Task: estimate the LDA result for intermetallic Cu3Ni3Sn2 (Fmmm, No. 69) (remark: doubtful: the cell and its end members may not have kept one structure).
Answer: mixing energy relative to Ni3Sn and Cu3Sn in the Pm-3m structure 6.995 meV per atom